DFT results

[r2SCAN] Sr2PaVS6 (space group P2_1/c, #14): field gradient Vzz (Sr) = -2.67 ×10²¹ V/m², field gradient's asymmetry (Sr) = 0.24, quadrupole coupling size (Sr) = 19.7 MHz, highest NQR line (Sr) = 3.27 MHz, field gradient Vzz (V) = -6.45 ×10²¹ V/m², field gradient's asymmetry (V) = 0.26
[r2SCAN] Hf2Zr2Ti3 (space group C2/m): plasma frequency = 2.94 eV, rms Fermi velocity = 2.47 ×10⁵ m/s, resistivity times mean free path = 15.1 ×10⁻¹⁶ Ω m², lowest plasma frequency = 2.31 eV, highest plasma frequency = 3.23 eV, resistivity times mean free path along best axis = 12.8 ×10⁻¹⁶ Ω m²